First-principles data

Q: What does DFT-PBEsol give for MgAg2SiS4 in I-42m?
A: The calculated widest gap near the Fermi level is 1.451 eV and the calculated gap between filled and empty levels is 1.451 eV.